zinc-blende GeSi in F-43m, Sr on Si's site, ordered model, neutral, Sr relaxed off the site, like an interstitial beside a vacancy, 1e20 defects/cm³ / r²SCAN + T-matrix and Boltzmann transport (remark: this method missed its lab check; rough, as its electronic state depends on the k-points; the real, disordered material conducts heat much less well; rough, as an atom is too loosely held to be harmonic; sensitive to a small gap between the defect's levels) / lattice thermal conductivity κ_L at room temperature in the mass-only approximation for defect scattering 75.9 W/(m K) / lattice thermal conductivity at room temperature with defect scattering from force-constant changes only 29.1 W/(m K)
β-Ga2O3 in C2/m, Ba on Ga's site, tetrahedral Ga site, charge -1, no free-carrier scattering, 1e20 defects/cm³, averaged over directions / r²SCAN + T-matrix and Boltzmann transport (remark: this method missed its lab check on dopants that give free carriers; the defect's scattering is probably a little low) / κ_L (300 K, boundary MFP 20 nm) 4.57 W/(m K) / κ_L (300 K, boundary MFP 100 nm) 6.35 W/(m K) / κ_L (300 K, boundary MFP 1000 nm) 8.73 W/(m K)
rutile tin dioxide in P42/mnm, Al incorporated on the Sn sublattice, neutral, 1 unpaired electron, 1e20 defects/cm³, averaged over directions / r²SCAN + T-matrix and Boltzmann transport (remark: this method missed its lab check; leaves out scattering by the defect's spin or reorientation; sensitive to a small gap between the defect's levels) / κ_L (300 K, boundary MFP 20 nm) 9.56 W/(m K) / κ_L (300 K, boundary MFP 100 nm) 16.4 W/(m K) / κ_L (300 K, boundary MFP 1000 nm) 24.8 W/(m K)
alpha-alumina in R-3c, Si interstitial, charge +2, no free-carrier scattering, 1e20 defects/cm³ / PBEsol (partly with r²SCAN force constants) + T-matrix and Boltzmann transport (remark: the same calculation in r2SCAN missed its lab check on dopants that give free carriers; the defect's scattering is probably a little low) / lattice thermal conductivity perpendicular to the c axis at room temperature 23.7 W/(m K) / c-axis lattice thermal conductivity κ_L at room temperature 24.1 W/(m K)
hexagonal gallium nitride, Pt incorporated on the Ga sublattice, charge -1, 2 unpaired electrons, no free-carrier scattering, averaged over directions / PBEsol (partly with r²SCAN force constants) + T-matrix and Boltzmann transport (remark: the same calculation in r2SCAN missed its lab check on dopants that give free carriers; the defect's scattering is probably a little low; leaves out scattering by the defect's spin or reorientation; rough, as it's largely extrapolated to long waves) / lattice thermal conductivity at room temperature for a defect concentration of 1 × 10²¹ cm⁻³ 15.1 W/(m K)
AlSb in F-43m, Ge on Al's site, charge -1, Ge relaxed off the site, like an interstitial beside a vacancy, no free-carrier scattering, 1e20 defects/cm³ / PBEsol (partly with r²SCAN force constants) + T-matrix and Boltzmann transport (remark: the same calculation in r2SCAN missed its lab check on dopants that give free carriers; the defect's scattering is probably a little low; from a small supercell, whose images affect the defect strongly) / lattice thermal conductivity at room temperature with defect scattering from force-constant changes only 15.3 W/(m K)
cubic aluminum phosphide, Cr incorporated on the Al sublattice, charge +1, 2 unpaired electrons, no free-carrier scattering, 1e20 defects/cm³ / HSE06 (partly with r²SCAN force constants) + T-matrix and Boltzmann transport (remark: the same calculation in r2SCAN missed its lab check on dopants that give free carriers; leaves out scattering by the defect's spin or reorientation) / lattice thermal conductivity κ_L at room temperature in the mass-only approximation for defect scattering 79.6 W/(m K)
zinc-blende GaAs in F-43m, interstitial P, charge -1, no free-carrier scattering, 1e20 defects/cm³ / HSE06 (partly with r²SCAN force constants) + T-matrix and Boltzmann transport (remark: the same calculation in r2SCAN missed its lab check on dopants that give free carriers; the defect's scattering is probably a little low; from a small supercell, whose images affect the defect strongly) / κ_L (300 K, boundary MFP 20 nm) 5.24 W/(m K) / κ_L (300 K, boundary MFP 100 nm) 9.23 W/(m K) / κ_L (300 K, boundary MFP 1000 nm) 14.0 W/(m K)
monoclinic zirconia in P21/c, H incorporated on the O sublattice, threefold O site, charge -1, no free-carrier scattering, averaged over directions / r²SCAN + T-matrix and Boltzmann transport (remark: this method missed its lab check on dopants that give free carriers; the defect's scattering is probably a little low; the change in the bonds probably reaches beyond the atoms calculated; the host's anharmonic force constants fit less well than usual; sensitive to a small gap between the defect's levels) / k_L (300 K, defect conc. 1e17 cm⁻³) 10.8 W/(m K) / κ_lat(300 K) at a defect concentration of 1×10¹⁸ cm⁻³ 10.7 W/(m K) / κ_L at room temperature with 1 × 10¹⁹ defects/cm³ 10.6 W/(m K) / κ_L at room temperature with 1 × 10²⁰ defects/cm³ 9.20 W/(m K) / lattice thermal conductivity at room temperature for a defect concentration of 1 × 10²¹ cm⁻³ 5.45 W/(m K)
wurtzite InN in P63mc, Ti on In's site, charge +1, no free-carrier scattering, 1e20 defects/cm³ / HSE06 (partly with r²SCAN force constants) + T-matrix and Boltzmann transport (remark: the same calculation in r2SCAN missed its lab check on dopants that give free carriers; the defect's scattering is probably a little low; from a small supercell, whose images affect the defect strongly) / lattice thermal conductivity perpendicular to the c axis at room temperature 73.7 W/(m K) / c-axis lattice thermal conductivity κ_L at room temperature 77.2 W/(m K)
zincblende gallium antimonide in F-43m, Cu interstitial, charge +1, no free-carrier scattering / PBEsol (partly with r²SCAN force constants) + T-matrix and Boltzmann transport (remark: the same calculation in r2SCAN missed its lab check on dopants that give free carriers; the defect's scattering is probably a little low; the host's gap nearly or wholly closes in this functional) / k_L (300 K, defect conc. 1e17 cm⁻³) 29.9 W/(m K) / κ_lat(300 K) at a defect concentration of 1×10¹⁸ cm⁻³ 29.6 W/(m K) / κ_L at room temperature with 1 × 10¹⁹ defects/cm³ 27.4 W/(m K) / κ_L at room temperature with 1 × 10²⁰ defects/cm³ 18.8 W/(m K) / lattice thermal conductivity at room temperature for a defect concentration of 1 × 10²¹ cm⁻³ 8.88 W/(m K)
beta-silicon nitride, Ir incorporated on the Si sublattice, charge +1, no free-carrier scattering, 1e20 defects/cm³, averaged over directions / PBEsol (partly with r²SCAN force constants) + T-matrix and Boltzmann transport (remark: the same calculation in r2SCAN missed its lab check on dopants that give free carriers; the defect's scattering is probably a little low; this method makes the pure crystal's conductivity far too high) / κ_L (300 K, boundary MFP 20 nm) 15.2 W/(m K) / κ_L (300 K, boundary MFP 100 nm) 24.9 W/(m K) / κ_L (300 K, boundary MFP 1000 nm) 33.0 W/(m K)
periclase (magnesium oxide), vanadium incorporated on the Mg sublattice, charge +1, 2 unpaired electrons, no free-carrier scattering / PBEsol (partly with r²SCAN force constants) + T-matrix and Boltzmann transport (remark: the same calculation in r2SCAN missed its lab check on dopants that give free carriers; the defect's scattering is probably a little low; leaves out scattering by the defect's spin or reorientation; sensitive to a small gap between the defect's levels) / k_L (300 K, defect conc. 1e17 cm⁻³) 54.2 W/(m K) / κ_lat(300 K) at a defect concentration of 1×10¹⁸ cm⁻³ 54.1 W/(m K) / κ_L at room temperature with 1 × 10¹⁹ defects/cm³ 53.4 W/(m K) / κ_L at room temperature with 1 × 10²⁰ defects/cm³ 47.6 W/(m K) / lattice thermal conductivity at room temperature for a defect concentration of 1 × 10²¹ cm⁻³ 29.2 W/(m K)
indium gallium zinc oxide (ZnInGaO4) in R3m, vanadium incorporated on the Zn sublattice, ordered model, charge +1, 2 unpaired electrons, no free-carrier scattering, 1e20 defects/cm³, averaged over directions / HSE06 (partly with r²SCAN force constants) + T-matrix and Boltzmann transport (remark: the same calculation in r2SCAN missed its lab check on dopants that give free carriers; leaves out scattering by the defect's spin or reorientation; the real, disordered material conducts heat much less well) / lattice thermal conductivity κ_L at room temperature in the mass-only approximation for defect scattering 24.4 W/(m K)
4H-silicon carbide, Pd incorporated on the Si sublattice, 4H polytype, hexagonal (h) Si site, charge +2, no free-carrier scattering, 1e20 defects/cm³, averaged over directions / r²SCAN + T-matrix and Boltzmann transport (remark: this method missed its lab check on dopants that give free carriers; the defect's scattering is probably a little low) / κ_L (300 K, boundary MFP 20 nm) 24.7 W/(m K) / κ_L (300 K, boundary MFP 100 nm) 51.8 W/(m K) / κ_L (300 K, boundary MFP 1000 nm) 84.3 W/(m K)
wurtzite aluminum nitride, Ni incorporated on the Al sublattice, charge -2, 1 unpaired electron, no free-carrier scattering, 1e20 defects/cm³, averaged over directions / r²SCAN + T-matrix and Boltzmann transport (remark: this method missed its lab check on dopants that give free carriers; the defect's scattering is probably a little low; leaves out scattering by the defect's spin or reorientation) / lattice thermal conductivity at room temperature with defect scattering from force-constant changes only 161 W/(m K)